Simulation summary

DFT-r2SCAN gives the (11-20) surface plane of rhombohedral Ir-Rh-Co-Al compound IrRh2CoAl4 (space group R-3m) (film 6.2 angstroms in thickness) a work function φ of 4.9 eV. rev-vdW-DF2 gives the (001) surface of Au4Ag3In2 (space group C2/m) (8.4 Å film) a work function φ of 4.7 eV.